Computed values

PBE+D3(BJ) predicts that TiMoS2Se2 (space group Pm) (using the WMoS2Se2 cell parameters) has a mean distance to the nearest neighbour of 2.442 Å and a mean distance from the Ti site to its 6 nearest neighbours of 2.490 Å.

PBEsol gives Ba2YTi3O8 (space group P4/mmm) a density of states within about 0.4 eV of the Fermi level of 0.316 states/eV per atom.